DFT results

| compound | space group | method | result | experimental value |
|---|---|---|---|---|
| As1 Cu1 Sr1 | P-6m2 | GGA-PBEsol | elastic constant C33 102.0 GPa; elastic constant C44 33.58 GPa; isotropic Poisson ratio (VRH) 0.234; longitudinal sound velocity vl (polycrystalline) 4.604 km/s; S-wave velocity of the polycrystalline material 2.713 km/s; θD^el 320.4 K | - |
| Au1 Ba2 I1 O2 | R-3m | GGA-PBEsol | elastic constant C33 64.90 GPa; elastic constant C44 12.12 GPa; isotropic Poisson ratio (VRH) 0.355; longitudinal sound velocity vl (polycrystalline) 3.122 km/s; S-wave velocity of the polycrystalline material 1.480 km/s; θD^el 163.7 K | - |
| wurtzite AlAs | P63mc | HSE | elastic constant C33 158.1 GPa; elastic constant C44 35.57 GPa; isotropic Poisson ratio (VRH) 0.261; longitudinal sound velocity vl (polycrystalline) 6.008 km/s; S-wave velocity of the polycrystalline material 3.417 km/s; θD^el 398.0 K | AlAs (F-43m): Poisson's ratio 0.27, longitudinal speed of sound 5.7 km/s (approximate, derived from GaAs/AlAs superlattice line frequencies with elastic model, along growth axis, Raman folded acoustic phonons); AlAs (cubic, F-43m): Debye temperature 417 K (300 K) |
| Cl6 K1 Rb2 Rh1 | P-3m1 | rev-vdW-DF2 | elastic constant C33 21.53 GPa; elastic constant C44 4.33 GPa; isotropic Poisson ratio (VRH) 0.229; longitudinal sound velocity vl (polycrystalline) 2.707 km/s; S-wave velocity of the polycrystalline material 1.604 km/s; θD^el 166.7 K | - |
| Ag1 Ba2 N1 Rh1 | P4/mmm | HSE | elastic constant C33 245.9 GPa; elastic constant C44 19.06 GPa; isotropic Poisson ratio (VRH) 0.287; longitudinal sound velocity vl (polycrystalline) 3.850 km/s; S-wave velocity of the polycrystalline material 2.104 km/s; θD^el 237.8 K | - |
| Ca4 P1 Sn1 | P4/mmm | GGA-PBEsol | elastic constant C33 84.88 GPa; elastic constant C44 16.11 GPa; isotropic Poisson ratio (VRH) 0.261; longitudinal sound velocity vl (polycrystalline) 4.920 km/s; S-wave velocity of the polycrystalline material 2.798 km/s; θD^el 298.0 K | - |
| 1T-NbS2 | P-3m1 | r2SCAN+D3(BJ) | elastic constant C33 51.04 GPa; elastic constant C44 16.44 GPa; isotropic Poisson ratio (VRH) 0.216 | - |
| Zr5AgSn3 | P63/mcm | GGA-PBEsol | elastic constant C33 219.9 GPa; elastic constant C44 50.98 GPa; isotropic Poisson ratio (VRH) 0.280 | - |
| Al5 Rh1 Y1 | P4/mmm | HISS | elastic constant C33 218.7 GPa; elastic constant C44 78.72 GPa; isotropic Poisson ratio (VRH) 0.209 | - |
| As2 Hf1 Ni1 | P4/nmm | LDA | elastic constant C33 221.6 GPa; elastic constant C44 79.66 GPa; isotropic Poisson ratio (VRH) 0.309; longitudinal sound velocity vl (polycrystalline) 4.851 km/s; S-wave velocity of the polycrystalline material 2.549 km/s; θD^el 342.4 K | - |
| Ca1 Ga3 Zn1 | I4mm | GGA-PBEsol | elastic constant C33 135.6 GPa; elastic constant C44 38.66 GPa; isotropic Poisson ratio (VRH) 0.272; longitudinal sound velocity vl (polycrystalline) 4.419 km/s; S-wave velocity of the polycrystalline material 2.474 km/s; θD^el 308.4 K | - |
| Br6 Li2 Pd1 | P-31m | rVV10 | elastic constant C33 26.40 GPa; elastic constant C44 1.13 GPa; isotropic Poisson ratio (VRH) 0.356 | - |